Ru(0001)-p(2×2)-O (θ = 1/4, hcp sites), surface Ru atom (bonded to 9 Ru, and to O and C of the adsorbate; 1.2 Å below the adsorbate-free surface's top heavy atom; one of 3 alike) beside intact adsorbed tricarbonyl(2,3-dimethylbutadiene)ruthenium, θ = 0.99 nm⁻² by PBEsol ΔSCF on r2SCAN+rVV10 geometries (remark: its lab check passed, but had no case like this; at best metastable, as a reacted form is lower) -> core-level Ru 3d5/2 binding energy (from the Fermi level, calibrated to one measured line) 279.85 eV, core-level Ru 3d5/2 binding-energy shift (relative to the substrate's own line) -0.14 eV
bare RuAl(110), surface Ru atom (bonded to H, 6 Al and 4 Ru; level with the adsorbate-free surface's top heavy atom; one of 2 alike) beside reacted PH3 (split into HP (on Ru) and 2 × H (on Ru)), coverage 1.00 per nm² by RPBE ΔSCF on r2SCAN+rVV10 geometries (remark: its lab check passed, but had no case like this; its calibration, in a metal, may not carry over; other products may be lower) -> core-level Ru 3d5/2 binding energy (from the Fermi level, calibrated to one measured line) 278.65 eV